First-principles data

r2SCAN + spin-orbit coupling run on ordered Mn3Ga0.5Al0.5 [P4/mmm, tetragonal] finished: magnetocrystalline anisotropy constant = -0.96 MJ/m³, MCA energy = -0.11 meV per magnetic atom
r2SCAN + spin-orbit coupling run on C8H16HgMnN12S8 [I-4, tetragonal] finished: magnetocrystalline anisotropy constant = 0.010 MJ/m³, MCA energy = 0.038 meV per magnetic atom